1. W₃TaSi₈ (P2/m): MS2 (remark: doubtful: it includes the strain energy of another functional's geometry) formation energy -0.21 eV per atom